Simulation summary

crystal & case & method & remark & broken back-bond count per simulation cell \\
\hline
GaN(10$\bar{1}$0) whose top Ga and N atoms carry one NH$_{2}$ and one H respectively, after adsorbing 2.0 HF per nm² & cell area 0.99 nm² & r2SCAN+rVV10 & - & 0 \\
monolayer-H-terminated 4H-SiC(000$\bar{1}$), one H per surface C atom, after adsorbing 12.2 H per nm² & cell area 0.98 nm² & r2SCAN+rVV10 & a rebuilt layer, which a real surface needn't reach; on the hexagonally stacked one of this polytype's two terraces & 6 \\
Ge(111), H-capped at every top Ge atom, with Br in place of 2.4 H per nm² & cell area 1.25 nm² & r2SCAN+rVV10 & - & 0 \\
initially bare Co(0001), after adsorbing 1.6 Cl per nm² & 0.63 nm² cell & r2SCAN+rVV10 & - & 0 \\
rearranged amorphous SiO$_{2}$ surface with free OH at an adsorbed HF coverage of 5.5 nm⁻² & cell area 1.45 nm² & r2SCAN+rVV10 & a rebuilt layer, which a real surface needn't reach; one patch of a glass that a learned potential made & 10 \\
bare Ru(10$\bar{1}$0) following bromine adsorption, 13.1 × 10¹⁴ cm⁻² Br added & cell area 0.92 nm² & r2SCAN+rVV10 & a rebuilt layer, which a real surface needn't reach; r2SCAN+rVV10's magnetism here may be an artefact & 8 \\
Si$_{0.5}$Ge$_{0.5}$(100)-p(2×2) buckled dimers + 13.1 O/nm² (adsorbed on the bare surface) & cell area 1.23 nm² & r2SCAN+rVV10 & a rebuilt layer, which a real surface needn't reach; one random arrangement of the alloy & 20 \\
N-covered Si(100) at 1.7 N atoms/nm², starting from the clean p(2×2) buckled-dimer surface & cell area 1.18 nm² & r2SCAN+rVV10 & a rebuilt layer, which a real surface needn't reach & 3 \\
bare W(100) following fluorine adsorption, 5.0 × 10¹⁴ cm⁻² F added & cell area 0.80 nm² & r2SCAN+rVV10 & r2SCAN+rVV10's magnetism here may be an artefact & 0 \\
AlN(0001), with OH on three in four of the top Al atoms and H2O on the rest, after adsorbing 8.0 HF per nm² & 1.00 nm² cell & r2SCAN+rVV10 & a rebuilt layer, which a real surface needn't reach; the polar slab has an unscreened field; the starting surface has a lower form & 6 \\
bare Cu(100) following sulfur adsorption, 3.9 × 10¹⁴ cm⁻² S added & cell area 1.01 nm² & r2SCAN+rVV10 & - & 0 \\
initially bare NiSi(010), in the setting Pnma, whose b is the shortest axis, after adsorbing 0.9 N per nm² & 1.13 nm² cell & r2SCAN+rVV10 & a rebuilt layer, which a real surface needn't reach; the starting surface has a lower form & 7 \\
NbN (100) surface, bare before adsorption, with 15.5 × 10¹⁴ H atoms/cm² adsorbed & cell area 0.78 nm² & r2SCAN+rVV10 & a rebuilt layer, which a real surface needn't reach & 8 \\
initially bare Ag(100), after adsorbing 3.0 O per nm² & 1.33 nm² cell & r2SCAN+rVV10 & - & 0 \\
(10$\bar{1}$0) surface of β-Si$_{3}$N$_{4}$ bearing 4.5 NH$_{2}$ and 4.5 NH per nm², after 1.5 NH$_{2}$ per nm² were replaced by Cl & cell area 1.32 nm² & r2SCAN+rVV10 & - & 0 \\
initially bare hexagonal La2O3(0001), after replacing 0.8 O per nm² by 2 F each & 1.20 nm² cell & r2SCAN+rVV10 & - & 0 \\